Calculated properties

LAK on r2SCAN+rVV10 geometries run on 2H-MoTe2:Hf (P63/mmc, [Hf] = 5.4×10²⁰ cm⁻³, 4.17% of Mo sites), bulk layered crystal, periodic array of neutral dopants, at the undoped r2SCAN+rVV10 lattice, site symmetry mm2, no spin-orbit coupling (remark: not checked against measurements; another form is close in energy, and other methods may prefer it) finished: shift on doping of the fourth-lowest level into which the valence band edge splits (minority spin) = 0.324 eV, spectral weight of the fourth-lowest level into which the valence band edge splits (minority spin) = 37 %
PBEsol ΔSCF on r2SCAN+rVV10 geometries run on pristine Co(0001), surface Co atom (bonded to 9 Co, and to Cl of the adsorbate; level with the adsorbate-free surface's top heavy atom; one of 3 alike) beside the adsorbed product of the step SiCl4 → SiCl3* + Cl*, coverage 1.19 per nm² (remark: its lab check passed, but had no case like this; its calibration, in a metal, may not carry over; the product may have lower forms; about the mean of a spin-split line) finished: Co 2p3/2 BE (vs. EF, one-point calibration to experiment) = 778.12 eV
r2SCAN+rVV10 run on amorphous SiO2 with 4.1 OH per nm², band of the antisymmetric N-C stretch of CH3 bonded to N (mixed with the rock of CH3 bonded to N; one mode per cell) at the reacting site before the step O-H* + O-Hf(C5H5)(NMe2)2* → (O)2Hf(C5H5)(NMe2)* + HNMe2 (earlier: HfCp(NMe2)3 binds at O-H and loses NMe2 as HNMe2), 1.5 nm² cell (remark: one small patch, and a learned potential made the glass) finished: proportion of the band due to the named motion = 70 %
DFT-r2SCAN run on copper (space group Fm-3m, cubic), brittle cleavage along a (111) sheet of Mn solutes occupying Cu lattice sites, 6.03 Mn per nm² or 1 per 3 primitive cells of the plane, neutral cell, cut between atomic planes 2.06 Å apart finished: tensile stress across the cleavage plane when rigidly opened by 0.25 Å = 18.3 GPa, tensile stress across the cleavage plane when rigidly opened by 0.45 Å = 21.9 GPa, tensile stress across the cleavage plane when rigidly opened by 0.49 Å = 22.0 GPa, tensile stress across the cleavage plane when rigidly opened by 0.65 Å = 21.0 GPa, tensile stress across the cleavage plane when rigidly opened by 0.9 Å = 17.7 GPa, tensile stress across the cleavage plane when rigidly opened by 1.4 Å = 10.7 GPa